Simulation summary

| Formula | Symmetry | Functional | E_form [eV/atom] |
|---|---|---|---|
| orthorhombic CoLa2Ca | Pnma | DFT-r2SCAN | 0.05 |
| rhombohedral Al7Ni4Se2 | R-3m | DFT-r2SCAN | -0.62 |
| orthorhombic TaCuAgRbS4 | Ama2 | DFT-r2SCAN | -0.97 |
| tetragonal Ga5ZnZr2 | I4/mmm | DFT-r2SCAN | -0.51 |
| rhombohedral ReTiCsN4 | R-3m | r2SCAN+rVV10 | -0.76 |
| tetragonal BeNiNb4Ta4Si2 | P4 | DFT-r2SCAN | -0.47 |
| triclinic TbCsBr4 | P-1 | r2SCAN+rVV10 | -2.14 |
| cubic V8O7 | Fm-3m | DFT-r2SCAN | -2.07 |
| Ti2FeCo | Fm-3m | DFT-r2SCAN | -0.32 |
| Sc2HfPd2Sn | I41/amd | DFT-r2SCAN | -0.70 |
| Al2CrTe4 | P-3m1 | r2SCAN+rVV10 | -0.46 |
| monoclinic Ti39PdN40 | Cm | DFT-r2SCAN | -1.87 |